Calculated properties

Calculations on monoclinic ordered YSc₀.₅Ga₀.₅N₂ [C2/m, monoclinic] with hybrid DFT (HSE06) yield a calculated smallest direct gap of 2.423 eV.
Calculations on alpha-tungsten(VI) chloride (under 3 GPa pressure) with DD-RSH-CAM yield a calculated smallest direct gap of 2.894 eV.
Calculations on rhombohedral In3 O7 V1 [R3m, rhombohedral] (+1% (0001) biaxial strain) with DFT-LDA yield a calculated smallest direct gap of 2.480 eV.
With GW (G0W0@r2SCAN), we obtain for tetragonal Nb1 S4 Y1 [I4₁/a, tetragonal] a calculated smallest direct gap of 1.935 eV.